According to r2SCAN+rVV10, KLaPuBr6 (P-31c) has a site-resolved magnetic moment (La) of 0.09 μB and a site-resolved magnetic moment (Pu) of 5.44 μB.
At the r2SCAN meta-GGA level, Ag$_{2}$Y$_{6}$S (P2$_{1}$/c, No. 14) shows an Y 4d orbital occupancy per atom of 2.0, an yttrium 4d band centre (filled states only, Fermi level at zero) of -1.45 eV, an Ag 4d orbital occupancy per atom of 9.7, a silver 4d band centre (filled states only, Fermi level at zero) of -5.34 eV, a S 3p orbital occupancy per atom of 4.6 and a sulfur 3p band centre (filled states only, Fermi level at zero) of -5.11 eV.
At the r2SCAN shifted to the HSE06 gap level, Li$_{2}$PHSe$_{4}$ (Pmn2$_{1}$, No. 31) shows a calculated absorption onset energy minus bandgap of 0.56 eV, a direct-transition absorption onset at α = 10 × 10⁴ cm⁻¹ of 3.46 eV, an optical absorption coefficient for vertical transitions at a wavelength of 589 nm of 0.00 per μm and an ideal solar cell efficiency for a 0.5 μm thick absorber with direct absorption only of 5.6 %.
At the r2SCAN meta-GGA level, ScY$_{2}$Ca$_{3}$Se$_{6}$ (C2/m, No. 12) shows an unscreened plasma energy of the conduction electrons of 3.92 eV, a smallest principal value of unscreened ħω_p of 3.17 eV, a lowest plasmon energy of 1.92 eV, a width of the transparent region above the plasmon frequency of 1.45 eV, a solar absorptance of an opaque sample of 57 % and a light transmittance τ$_{v}$ of a 10 nm layer of 86 %.